First-principles data

Within HSE06, F on O's site in MgZnO2 [Pmc21] (an ordered alloy, on the 2a site with 2 Mg + 2 Zn neighbours at a mean 1.98 Å) is found to have a distance from the F atom to its nearest neighbour, Mg (charge +1) of 2.01 Å and a displacement of the F atom from the lattice site (charge +1) of 0.11 Å.